First-principles data

We ran r²SCAN on Zn4SSePoTe (I-4) and found that its hole conductivity effective mass (directional harmonic mean) is 0.211 m0 and its mixing energy relative to Zn4SSeTe2 and Zn4SSePo2 in the I-42m structure is 1.131 meV per atom.